Computed values

crystal	symmetry	system	functional	remark	result
wurtzite GaN	-	arsenic substituting for nitrogen adjacent to cadmium substituting for gallium (As_N–Cd_Ga), charge 0, spin 1/2, about Cs symmetry, nucleus: Ga with 4 N at 1.93 to 1.95 Å, 4.93 Å from the atom with the most spin, mean of 2 alike	PBEsol on HSE06 geometries	the isotropic part lacks core polarization	isotropic hyperfine parameter a(⁶⁹Ga) 19.2 MHz; Ga-69 dipolar hyperfine constant A_dip (A∥ = A_iso + 2A_dip) 2.62 MHz
anatase TiO2	I41/amd	Mn on Ti's site, net spin 3 μB at charge 0 and 4 μB at charge -1	DD-r²SCAN	the host also self-traps holes; such values missed their lab check	photoluminescence linewidth at 0 K for recombination of a valence-band hole with the defect in charge state -1 0.61 eV
amorphous In-Ga-Zn-O (In:Ga:Zn = 1:3:6)	-	Zn atom (with a share of the trapped electrons; neighbours O at 2.03, 2.06 and 2.07 Å; nearest metal Ga at 2.56 Å; 1.42 Å from the defect) at an O vacancy (charge 0; the missing O was bonded to 1 Ga and 3 Zn; nearest metals Zn at 1.4 Å, Ga at 1.6 Å, Zn at 2.4 Å, Zn at 2.6 Å and Zn at 3.3 Å)	HSE06 on r²SCAN geometries	such values missed their lab check; a learned potential made the glass; includes a lasting rearrangement of the glass; the sign means little, as η is near 1	⁶⁷Zn NMR quadrupolar coupling parameter C_Q 13.0 MHz; η (EFG) 0.97
monoclinic ZrO2	P21/c, No. 14	magnesium substituting for zirconium adjacent to silicon substituting for zirconium (Mg_Zr–Si_Zr), charge -1, spin 1/2, about C1 symmetry, nucleus: Mg with 7 O at 2.04 to 2.42 Å, part of the defect, 4.79 Å from the atom with the most spin	r²SCAN on HSE06 geometries	this charge is never the stable one	²⁵Mg quadrupolar coupling constant CQ 4.73 MHz; spin-up minus spin-down electron count in the atom's Voronoi cell 0.001 electrons
ZnInGaO4	R3m, No. 160	lithium substituting for zinc (Li_Zn), ordered model, charge -1	HSE06 (partly with r²SCAN force constants) + T-matrix	not checked against measurements; the defect's scattering is probably a little low; a charged defect's resonance can depend on the cell's size; the real, disordered material conducts heat much less well	ν_res, lowest resonant scattering frequency of phonons, sharp or broad, from phase shifts 4.9 THz
SiC (4H polytype, (0001) surface, each top Si singly H-terminated)	-	etch step (*C)SiH3 + *Si-H → *C-*Si + SiH4(g), where the two that stay were already bonded before the step (SiH4 leaving, with a neighbour's H; once the site has reacted with 2 H2), 0.98 nm² cell	transition-state theory on HSE06-D3(BJ)//r²SCAN+rVV10	r2SCAN+rVV10 missed its lab check on barriers; on the hexagonally stacked one of this polytype's two terraces	log₁₀ k at 25 °C (barrier crossing, k in s⁻¹) -7.8; log₁₀ k at 250 °C (barrier crossing, k in s⁻¹) 1.4; log₁₀ k at 600 °C (barrier crossing, k in s⁻¹) 6.3
amorphous In-Ga-Zn oxide (In:Ga:Zn = 10:1:1)	-	In atom (bonded to 5 O; 3.77 Å from the defect) at an O vacancy holding one H (charge -1; as H on metal; the missing O was bonded to 3 In; nearest metals In at 1.8 Å, In at 2.2 Å, In at 2.2 Å, In at 2.9 Å and In at 3.6 Å)	LAK on r²SCAN geometries	such values missed their lab check, which had only other elements; a learned potential made the glass; it may ionize in a larger cell; metals trap two of the electrons, and in HSE06 such forms are almost never as stable as charge +1	¹¹⁵In quadrupole coupling C_Q (eQV_zz/h) -134 MHz
reaction Ni(tmeda)Cl2* → Ni(CH3N(CH2)CH2CH2N(CH3)CH3)Cl2* + H* on Al/Ni-terminated NiAl(110) precovered with 7.3 CH3 per nm²	-	1.64 nm² cell, tmeda: tetramethylethylenediamine	rev-vdW-DF2	further bonds break past the saddle	C-H bond length in the transition state (breaking bond) 1.63 Å; transition-state imaginary-mode wavenumber with immobile slab atoms, sign dropped 692 1/cm; Bader charge on the adsorbate in the transition state (net) -0.77 e; ΔZPE‡ (forward) -0.16 eV
bixbyite Y2O3	-	interstitial hydrogen adjacent to interstitial hydrogen (H_i–H_i), charge +1, spin 1/2, about C1 symmetry, nucleus: H with 6 O at 2.33 to 2.59 Å and 4 Y at 2.40 to 2.46 Å, part of the defect and with the most spin	DD-PBE0 on HSE06 geometries	this charge is never the stable one	¹H isotropic hyperfine coupling constant 1112 MHz; T(¹H) (A∥ = A_iso + 2T) 0.77 MHz; spin-up minus spin-down electron count in the atom's Voronoi cell 0.610 electrons
reaction Ru(cymene)(tmm)* → Ru(cymene)* + tmm* on Ru(0001) precovered with 7.5 NH per nm²	-	1.59 nm² cell, cymene: p-cymene, tmm: trimethylenemethane	r²SCAN+rVV10//rev-vdW-DF2	the same calculation in rev-vdW-DF2 missed its lab check on clean surfaces' barriers; the layer has a lower arrangement that the search missed; the layer rearranges into a lower form than its reference; only an estimate, as no saddle converged	activation barrier relative to the adsorbed reactant 2.51 eV; apparent activation energy relative to the gas-phase reactant 1.33 eV
a (111) superlattice of perovskite SrZrO3 and BaZrO3	-	2 and 2 cation planes in turn, stress-free, space group P-1, pseudocubic axes a ≤ b ≤ c	DFT-LDA	not checked against measurements	unit-cell edge length a 4.088 Å; cell parameter along the b axis 4.109 Å; c-axis lattice constant 4.111 Å; Vf.u. 69.04 Å^3; average M–X–M angle between connected octahedra 161.3 degrees; maximum lattice angle deviation from 90° 0.1 degrees
H-containing amorphous SiBCN (8 at.% H, simulated as Si28B24N54C8H10)	-	reaction B-N + HBr → B-Br + H-N of one molecule with one B-N bond, at one 1.47 Å bond picked for a low product, with the attacked B bonded to 3 N, and the leaving N to 3 B at angles of 96° and 118° to the bond	rev-vdW-DF2 on r²SCAN+rVV10 geometries	not checked against measurements; the glass is a bond-switching model; this glass's gap and easiest reactions may be those of defects	energy of the unreacted molecule adjacent to the bond vs. the isolated molecule and guest-free glass -0.35 eV